Computed values

r2SCAN+rVV10 predicts that polar o-Hf₀.₅Zr₀.₅O₂ with 3.12% of the cations replaced by Ca and 1.56% of the O sites left vacant as compensation (ε_biax = +1%, (001) film, one Zr₁₆Hf₁₅CaO₆₃ SQS, monodomain, axes: 1 long, 3 along P (P = 0 in fluorite)) (remark: not checked against measurements) has an elastic modulus C11 of 331 GPa, an elastic modulus C22 of 378 GPa, an elastic modulus C33 of 367 GPa, an elastic modulus C23 of 119 GPa, an elastic modulus C13 of 100 GPa and an elastic modulus C12 of 120 GPa.
DFT-PBEsol gives wurtzite AlN with Gd on 33.3% of the cation sites ((0001) film at +3% biaxial strain, one quasi-random Al32Gd16N48 cell, single domain) (remark: not checked against measurements) an elastic modulus C11 of 213 GPa, an elastic modulus C12 of 105 GPa, an elastic modulus C13 of 108 GPa, an elastic modulus C33 of 193 GPa and an elastic modulus C44 of 81 GPa.